DFT results

Compound; Symmetry; System; Functional; Surface energy [J/m²]
calcium platinum silicide CaPt3Si2; C2/m, #12; (201) surface; r2SCAN; 1.2
Sr-Au-Cd compound SrAu4Cd2; I4/mmm, #139; (321) surface; r2SCAN; 0.8